Computed values

| Formula | System | Method | Remark | Result |
|---|---|---|---|---|
| organosilica glass (SiCOH) with Si:CH3 = 3:1 (model composition Si$_{30}$C$_{10}$O$_{55}$H$_{30}$) | one HF molecule, saddle-point configuration at one amorphous cell's bottleneck, nearest atom 2.55 Å from the bottleneck center in the gas-free matrix, minimum penetrant–matrix distance H–O 2.01 Å | r2SCAN+rVV10 | the glass is a bond-switching model; a lower path may be missing | molecular Bader charge -0.03 e; separation of the bonded atoms in the molecule 0.937 Å; maximum displacement d$_{max}$ of any glass atom 0.15 Å; deformation energy of the glass 0.08 eV |
| a-SiN:H with 20 at.% H (Si$_{44}$N$_{62}$H$_{26}$ model) | one NO molecule, saddle-point configuration at one amorphous cell's bottleneck, nearest atom 1.28 Å from the bottleneck center in the gas-free matrix, minimum penetrant–matrix distance O–H 2.04 Å | r2SCAN+rVV10 | the glass is a bond-switching model; the search can miss sites where the gas takes an electron or reacts; for the intact gas, which may also react with the glass; the gas reacts beyond the saddle | molecular Bader charge -0.28 e; spin moment on the molecule normalized to the free-molecule value 0.94; separation of the bonded atoms in the molecule 1.199 Å; maximum displacement d$_{max}$ of any glass atom 1.35 Å; deformation energy of the glass 1.20 eV |
| hydrogenated amorphous silicon carbonitride (SiCN:H) with 21% H (modelled as Si46N32C26H28) | one NH3 molecule, at one cell's lowest site, centred 1.89 Å from the nearest atom of the undisturbed glass, closest contact H to H 1.30 Å, at rest | r2SCAN+rVV10 | the glass is a bond-switching model; bonds of the glass change; for the intact gas, which may also react with the glass | molecular Bader charge -0.08 e; r$_{max}$ (longest bond in the molecule) 1.069 Å; maximum displacement d$_{max}$ of any glass atom 0.80 Å; deformation energy of the glass 2.11 eV |
| SiO$_{2}$ glass with six Si atoms per OH group (represented by Si$_{36}$O$_{75}$H$_{6}$) | one NH3 molecule, TS geometry at one supercell's bottleneck, ringed by 10 Si and 10 O atoms and centred 2.21 Å from the nearest atom of the empty host, with a closest H–O contact of 2.02 Å | r2SCAN+rVV10 | the glass is a bond-switching model; a lower path may be missing | molecular Bader charge 0.02 e; r$_{max}$ (longest bond in the molecule) 1.019 Å; maximum displacement d$_{max}$ of any glass atom 1.28 Å; deformation energy of the glass 0.52 eV; residual network strain energy once the penetrant is removed 0.04 eV |
| hydrogenated amorphous carbon (a-C:H) with 36% H (modelled as C96H54) | one HF molecule, at one cell's lowest site, centred 2.75 Å from the nearest atom of the undisturbed glass, closest contact H to C 2.04 Å, at rest | r2SCAN+rVV10 | the glass is a bond-switching model | molecular Bader charge -0.08 e; separation of the bonded atoms in the molecule 0.954 Å; maximum displacement d$_{max}$ of any glass atom 0.02 Å; deformation energy of the glass 0.01 eV |
| low-density amorphous SiO$_{2}$ | one H2O molecule, TS geometry at one supercell's bottleneck, ringed by 9 Si and 9 O atoms and centred 2.33 Å from the nearest atom of the empty host, with a closest H–O contact of 1.86 Å | r2SCAN+rVV10 | the glass is a bond-switching model | molecular Bader charge -0.03 e; r$_{max}$ (longest bond in the molecule) 0.966 Å; maximum displacement d$_{max}$ of any glass atom 0.36 Å; deformation energy of the glass 0.22 eV |
| amorphous silicon oxyfluoride (SiOF) whose F atomic fraction is 7% (represented by Si$_{36}$F$_{8}$O$_{68}$) | one NH3 molecule, at rest in the deepest energy well of a single cell, centered 1.19 Å from the closest atom of the undisturbed matrix, with a closest contact of 1.97 Å between N and Si | r2SCAN+rVV10 | the glass is a bond-switching model | molecular Bader charge 0.07 e; r$_{max}$ (longest bond in the molecule) 1.022 Å; maximum displacement d$_{max}$ of any glass atom 1.30 Å; deformation energy of the glass 1.55 eV |
| bridged organosilica glass (SiCOH) with 25% CH$_{2}$ and 75% O bridges (simulated as Si$_{32}$C$_{16}$O$_{48}$H$_{32}$) | one CH4 molecule, static structure, most stable location in one simulation box, center-to-nearest-atom distance in undisturbed glass: 2.9 Å, shortest H···H contact: 2.57 Å | r2SCAN+rVV10 | the glass is a bond-switching model | molecular Bader charge 0.00 e; r$_{max}$ (longest bond in the molecule) 1.093 Å; maximum displacement d$_{max}$ of any glass atom 0.06 Å; deformation energy of the glass 0.00 eV |
| BPSG with an atomic ratio B:P:Si = 3:2:14 (modeled as Si$_{28}$B$_{6}$P$_{4}$O$_{75}$) | one HCl molecule, geometry: transition state, site: bottleneck of one cell, ring atoms: 5 Si, 1 B, 1 P, 7 O, center to nearest atom of undisturbed glass: 2.22 Å, closest contact: H–O 2.19 Å | r2SCAN+rVV10 | the glass is a bond-switching model; for the intact gas, which may also react with the glass | molecular Bader charge 0.03 e; separation of the bonded atoms in the molecule 1.287 Å; maximum displacement d$_{max}$ of any glass atom 0.57 Å; deformation energy of the glass 0.54 eV |
| AlN in non-crystalline form | one H2 molecule, at rest in the deepest energy well of a single cell, centered 2.36 Å from the closest atom of the undisturbed matrix, with a closest contact of 2.20 Å between H and N | r2SCAN+rVV10 | a learned potential made the glass; for the intact gas, which may also react with the glass | molecular Bader charge -0.09 e; separation of the bonded atoms in the molecule 0.752 Å; maximum displacement d$_{max}$ of any glass atom 0.08 Å; deformation energy of the glass 0.04 eV |
| Si$_{4}$O$_{5}$N$_{2}$ in non-crystalline form | one HF molecule, TS geometry, bottleneck site of one supercell, within a ring formed by 6 Si, 1 N and 5 O atoms, centred 2.11 Å from the closest atom of the undistorted network, shortest contact H···O = 1.55 Å | r2SCAN+rVV10 | a learned potential made the glass; for the intact gas, which may also react with the glass | molecular Bader charge -0.05 e; separation of the bonded atoms in the molecule 0.961 Å; maximum displacement d$_{max}$ of any glass atom 0.34 Å; deformation energy of the glass 0.42 eV |
| hydrogenated amorphous SiC with 42 atomic percent hydrogen (simulated as Si$_{40}$C$_{44}$H$_{60}$) | one NO molecule, saddle-point configuration at one amorphous cell's bottleneck, nearest atom 1.61 Å from the bottleneck center in the gas-free matrix, minimum penetrant–matrix distance N–H 1.92 Å | r2SCAN+rVV10 | the glass is a bond-switching model; the search can miss sites where the gas takes an electron or reacts; for the intact gas, which may also react with the glass | molecular Bader charge -0.13 e; spin moment on the molecule normalized to the free-molecule value 0.95; separation of the bonded atoms in the molecule 1.173 Å; maximum displacement d$_{max}$ of any glass atom 0.59 Å; deformation energy of the glass 0.35 eV |
| Al$_{3}$O$_{3}$N in non-crystalline form | one H2 molecule, TS geometry, bottleneck site of one supercell, within a ring formed by 5 Al, 2 N and 3 O atoms, centred 1.67 Å from the closest atom of the undistorted network, shortest contact H···O = 1.71 Å | r2SCAN+rVV10 | a learned potential made the glass; bonds of the glass change; for the intact gas, which may also react with the glass | molecular Bader charge -0.07 e; separation of the bonded atoms in the molecule 0.748 Å; maximum displacement d$_{max}$ of any glass atom 0.42 Å; deformation energy of the glass 0.71 eV |
| porous organosilicate glass (SiCOH) with two methyl groups to three Si (modelled as Si27C18O45H54) | one Cl2 molecule, at one cell's bottleneck, centred 2.44 Å from the nearest atom of the undisturbed glass, closest contact Cl to H 2.81 Å, at the transition state | r2SCAN+rVV10 | the glass is a bond-switching model; for the intact gas, which may also react with the glass | molecular Bader charge 0.01 e; separation of the bonded atoms in the molecule 1.979 Å; maximum displacement d$_{max}$ of any glass atom 0.55 Å; deformation energy of the glass 0.05 eV |
| Si$_{22}$C$_{22}$O$_{33}$H$_{66}$ supercell representing low-k OSG (SiCOH) with one terminal methyl per Si | one triplet O2 molecule, saddle-point configuration at one amorphous cell's bottleneck, nearest atom 2.02 Å from the bottleneck center in the gas-free matrix, minimum penetrant–matrix distance O–H 2.43 Å | r2SCAN+rVV10 | the glass is a bond-switching model; the search can miss sites where the gas takes an electron or reacts; a lower path may be missing | molecular Bader charge -0.03 e; spin moment on the molecule normalized to the free-molecule value 0.99; separation of the bonded atoms in the molecule 1.224 Å; maximum displacement d$_{max}$ of any glass atom 1.30 Å; deformation energy of the glass 0.18 eV |
| silicon oxycarbide (amorphous, 9 at% C, 0 at% H, model formula Si$_{42}$C$_{10}$O$_{64}$) | one Cl2 molecule, at rest in the deepest energy well of a single cell, centered 3.08 Å from the closest atom of the undisturbed matrix, with a closest contact of 2.71 Å between Cl and O | r2SCAN+rVV10 | the glass is a bond-switching model; for the intact gas, which may also react with the glass | molecular Bader charge -0.02 e; separation of the bonded atoms in the molecule 1.992 Å; maximum displacement d$_{max}$ of any glass atom 0.04 Å; deformation energy of the glass 0.01 eV |
| Si$_{36}$N$_{22}$C$_{28}$H$_{54}$ model of a-SiCN:H at 39 at% H | one CO2 molecule, transition state of the bottleneck hop in one glass model, through a ring of 13 Si, 10 C and 3 N, centred 1.98 Å from the closest atom of the undistorted host, tightest contact 2.27 Å from guest O to host H | r2SCAN+rVV10 | the glass is a bond-switching model; for the intact gas, which may also react with the glass | molecular Bader charge -0.04 e; r$_{max}$ (longest bond in the molecule) 1.169 Å; maximum displacement d$_{max}$ of any glass atom 0.86 Å; deformation energy of the glass 0.22 eV |
| a-SiOCN containing 11 at.% H (Si$_{40}$O$_{40}$N$_{18}$C$_{10}$H$_{14}$ cell) | one H2O molecule, at rest in the deepest energy well of a single cell, centered 2.21 Å from the closest atom of the undisturbed matrix, with a closest contact of 1.85 Å between H and O | r2SCAN+rVV10 | the glass is a bond-switching model; for the intact gas, which may also react with the glass | molecular Bader charge -0.02 e; r$_{max}$ (longest bond in the molecule) 0.977 Å; maximum displacement d$_{max}$ of any glass atom 0.18 Å; deformation energy of the glass 0.07 eV |
| a-Si:H with 10 at.% H (H$_{12}$Si$_{108}$ model) | one N2 molecule, at rest in the deepest energy well of a single cell, centered 2.22 Å from the closest atom of the undisturbed matrix, with a closest contact of 2.42 Å between N and H | r2SCAN+rVV10 | a learned potential made the glass; for the intact gas, which may also react with the glass | molecular Bader charge -0.11 e; separation of the bonded atoms in the molecule 1.115 Å; maximum displacement d$_{max}$ of any glass atom 0.27 Å; deformation energy of the glass 0.09 eV |
| PSG with a 1:8 P:Si atomic ratio (modeled as Si$_{32}$P$_{4}$O$_{74}$) | one HCl molecule, at rest in the deepest energy well of a single cell, centered 3.06 Å from the closest atom of the undisturbed matrix, with a closest contact of 1.86 Å between H and O | r2SCAN+rVV10 | the glass is a bond-switching model; for the intact gas, which may also react with the glass | molecular Bader charge 0.00 e; separation of the bonded atoms in the molecule 1.296 Å; maximum displacement d$_{max}$ of any glass atom 0.07 Å; deformation energy of the glass 0.04 eV |
| Ta$_{2}$O$_{5}$ in non-crystalline form | one H2O molecule, saddle-point configuration at one amorphous cell's bottleneck, nearest atom 1.58 Å from the bottleneck center in the gas-free matrix, minimum penetrant–matrix distance H–O 1.45 Å | r2SCAN+rVV10 | a learned potential made the glass; bonds of the glass change; for the intact gas, which may also react with the glass; the gas reacts beyond the saddle; one of the path's saddles is unconfirmed, so the barrier may be too low; a lower path may be missing | molecular Bader charge 0.03 e; r$_{max}$ (longest bond in the molecule) 1.000 Å; maximum displacement d$_{max}$ of any glass atom 0.78 Å; deformation energy of the glass 2.00 eV |
| Si$_{2}$N$_{2}$O in non-crystalline form | one H2O molecule, at rest in the deepest energy well of a single cell, centered 3.14 Å from the closest atom of the undisturbed matrix, with a closest contact of 2.48 Å between H and N | r2SCAN+rVV10 | a learned potential made the glass; for the intact gas, which may also react with the glass | molecular Bader charge 0.00 e; r$_{max}$ (longest bond in the molecule) 0.972 Å; maximum displacement d$_{max}$ of any glass atom 0.03 Å; deformation energy of the glass 0.03 eV |